compound  symmetry  system  theory  remark  density of electronic states g(E) within roughly 0.2 eV on either side of the Fermi level [states/eV per atom]
Y₃Ni₂AuIn₃  P-62m  (10-10) surface plane, film thickness 19.5 Å  HSE  doubtful  0.466